DFT results

AgGe2SbTe4 (Fmm2) was studied in r2SCAN+rVV10, where its ε″ (interband, 0.5 eV) equals 15, its ε″ (interband, 0.75 eV) equals 24, its ε″ (interband, 1 eV) equals 25, its ε″ (interband, 1.25 eV) equals 42, its ε″ (interband, 1.5 eV) equals 66 and its ε″ (interband, 2 eV) equals 48.
AlPaVO6 (P312) was studied in DFT (r2SCAN), where its magnitude of ms(V) with SOC equals 0.76 μ_B and its total spin magnetization with SOC equals 1.00 μB per formula unit.
Th6Mn23-type Hf6Co23 was studied in DFT (r2SCAN), where its N(EF) equals 0.69 per eV per atom.
TlCdCl3 (Pnma) was studied in r2SCAN+rVV10, where its CBM effective mass equals 0.69 mₑ.
Hf2AuC (R-3m) was studied in DFT (r2SCAN), where its ε′(633 nm) equals -5.2 and its imaginary part of the relative permittivity at 633 nm equals 14.
C12H13N7O3 (P-1) was studied in hybrid DFT (HSE06), where its calculated bandgap energy equals 3.37 eV.
Bi2CdF12 (P-1) was studied in r2SCAN + spin-orbit coupling, where its valence-band spin splitting Δv equals 0.00 meV, its linear spin-splitting coefficient for holes equals 0.00 eV Å, its spin splitting of the conduction band equals 0.00 meV and its conduction-band spin-splitting coefficient α equals 0.00 eV Å.
HfAu2 (I4/mmm) was studied in DFT (r2SCAN), where its ε′(633 nm) equals 9.9 and its imaginary part of the relative permittivity at 633 nm equals 14.
Within DFT (r2SCAN), Sc6CuGa5 (Cmmm) is found to have an average volume of scandium atoms by Bader partitioning of 12.1 Å3, an average volume of copper atoms by Bader partitioning of 21.4 Å3 and an average volume of gallium atoms by Bader partitioning of 25.4 Å3.
CdCN3H6I3 (Cc) was studied in r2SCAN+rVV10, where its average volume of cadmium atoms by Bader partitioning equals 21.9 Å3, its average volume of carbon atoms by Bader partitioning equals 4.5 Å3, its average volume of nitrogen atoms by Bader partitioning equals 17.6 Å3, its average volume of hydrogen atoms by Bader partitioning equals 3.7 Å3 and its average volume of iodine atoms by Bader partitioning equals 51.0 Å3.
Within r2SCAN+rVV10, C14H16F5N3O (P-1) is found to have a volume per atom of 9.3 Å³ per atom.
SrPd4As2 (P4_2/mnm) was studied in DFT (r2SCAN), where its formation energy per atom equals -0.70 eV per atom.
Rb4Ce3SbSe8 (R-3m) was studied in r2SCAN+rVV10, where its E_above_hull equals 14 meV per atom, its cohesive energy (E_coh) equals 4.25 eV per atom, its mass per unit volume equals 4.87 g/cm3 and its formation energy with SOC equals -1.700 eV per atom.
Within DFT (r2SCAN), Sc4NiRh2Ag (R-3m) is found to have a volume per atom of 17.1 Å³ per atom.
Within DFT (r2SCAN), YPt3P (P4mm) is found to have an occupation n_4d per Y atom of 2.0, a normalized first moment of the occupied Y 4d projected density of states about EF of -3.42 eV, an occupation n_5d per Pt atom of 8.9, a normalized first moment of the occupied Pt 5d projected density of states about EF of -3.98 eV, an occupation n_3p per P atom of 3.5 and a normalized first moment of the occupied P 3p projected density of states about EF of -5.91 eV.
Within DFT (r2SCAN), FeRhIr2 (P4/mmm) is found to have a bare Drude plasma energy of 5.64 eV, a lowest bare plasma energy over all polarisations of 4.36 eV, a −ε1/ε2 at 633 nm of 0.56, an opaque-surface solar absorptance α_sol of 24 %, a fraction of daylight transmitted by a 10-nm-thick film of 10 % and a spectral width of the indefinite-permittivity range of 0.00 eV.